DFT results

W (Im-3m, cubic), ordered Se-for-W substitution (1 per 16 W sites), neutral W15Se supercell, space group Pm-3m, uniaxial tension along [100], transverse stresses relaxed; r²SCAN; bond length d of the most stretched W–W pair at a tensile strain of 0%: 3.175 Å; bond length d of the most stretched W–W pair at a tensile strain of 1%: 3.209 Å; bond length d of the most stretched W–W pair at a tensile strain of 2.5%: 3.260 Å; bond length d of the most stretched W–W pair at a tensile strain of 5%: 3.346 Å; bond length d of the most stretched W–W pair at a tensile strain of 7.5%: 3.432 Å; bond length d of the most stretched W–W pair at a tensile strain of 10%: 3.521 Å